Calculated properties

* NiCoSi2(010) (Pmn21, No. 31), d_slab = 15.5 Å: DFT (PBEsol) work function φ 5.0 eV